According to DD-PBE0 on HSE06 geometries, interstitial carbon in 4H-SiC (4H polytype, charge +1, spin 1/2, about C1 symmetry, nucleus: C with 1 C at 1.31 Å and 2 Si at 1.82 to 1.83 Å, part of the defect and with the most spin) has an isotropic ¹³C hyperfine coupling constant of 25.8 MHz, a b(¹³C) (where A∥ = a + 2b) of 44.3 MHz and an integrated spin magnetization in the atom's Voronoi volume of 0.416 electrons.

At the DD-PBE0 on HSE06 geometries level, the complex formed by a hydrogen interstitial and the vacancy in cubic diamond (C) (charge -1, spin 1, about C3v symmetry, nucleus: C with 4 C at 1.50 to 1.55 Å, 1.5 Å from the atom with the most spin, mean of 6 alike) shows an isotropic ¹³C hyperfine coupling constant of -5.94 MHz, a b(¹³C) (where A∥ = a + 2b) of 1.09 MHz and an integrated spin magnetization in the atom's Voronoi volume of 0.005 electrons.

According to PBEsol on HSE06 geometries, the complex formed by interstitial oxygen and silicon-site carbon in α-quartz SiO2 (charge +1, spin 1/2, about C1 symmetry, nucleus: C with 3 O at 1.27 to 1.28 Å, part of the defect, 3.01 Å from the atom with the most spin) has an isotropic ¹³C hyperfine coupling constant of -0.17 MHz, a b(¹³C) (where A∥ = a + 2b) of 0.54 MHz and an integrated spin magnetization in the atom's Voronoi volume of -0.002 electrons.

At the PBEsol on HSE06 geometries level, the complex formed by silicon-site germanium and nitrogen-site carbon in β-Si3N4 (charge 0, spin 1/2, on the N site with 3 Si at a mean 1.73 Å, about Cs symmetry, nucleus: C with 2 Si at 1.80 Å and 1 Ge at 1.86 Å, part of the defect and with the most spin) shows an isotropic ¹³C hyperfine coupling constant of 49.4 MHz, a b(¹³C) (where A∥ = a + 2b) of 60.5 MHz and an integrated spin magnetization in the atom's Voronoi volume of 0.667 electrons.

At the r2SCAN on HSE06 geometries level, oxygen-site carbon in α-Al2O3 [No. 167] (charge +3, spin 1/2, about C1 symmetry, nucleus: C with 2 O at 1.41 to 1.43 Å and 2 Al at 2.16 to 2.18 Å, part of the defect and with the most spin) (remark: in a test radical the isotropic part was over 25% off the all-electron value) shows an isotropic ¹³C hyperfine coupling constant of 174 MHz and a b(¹³C) (where A∥ = a + 2b) of 75.0 MHz.

At the PBEsol on HSE06 geometries level, oxygen-site carbon in HfZrO4 [No. 7] (polar orthorhombic phase, Hf and Zr in alternate (001) planes, charge +1, spin 1/2, on the O site with 2 Hf and 2 Zr at a mean 2.19 Å, about C1 symmetry, nucleus: C with 1 O at 1.43 Å, 2 Zr at 2.23 to 2.26 Å and 2 Hf at 2.36 to 2.53 Å, part of the defect and with the most spin) (remark: this charge is never the stable one) shows an isotropic ¹³C hyperfine coupling constant of 43.4 MHz, a b(¹³C) (where A∥ = a + 2b) of 55.5 MHz and an integrated spin magnetization in the atom's Voronoi volume of 0.581 electrons.

According to r2SCAN on HSE06 geometries, oxygen-site carbon in rock-salt MgO (charge 0, spin 1, about D3d symmetry, nucleus: C with 6 Mg at 2.18 Å, part of the defect and with the most spin) (remark: in a test radical the isotropic part was over 25% off the all-electron value) has an isotropic ¹³C hyperfine coupling constant of 61.2 MHz and a b(¹³C) (where A∥ = a + 2b) of -33.9 MHz.

According to r2SCAN on HSE06 geometries, C on O's site next to a vacancy of O in monoclinic ZrO2 [P21/c] (charge -1, spin 1/2, on the O site with 4 Zr at a mean 2.21 Å and the O site with 3 Zr at a mean 2.09 Å, about C1 symmetry, nucleus: C with 4 Zr at 2.10 to 2.19 Å, part of the defect, 4.38 Å from the atom with the most spin) (remark: in a test radical the isotropic part was over 25% off the all-electron value) has an isotropic ¹³C hyperfine coupling constant of 2.96 MHz and a b(¹³C) (where A∥ = a + 2b) of 3.41 MHz.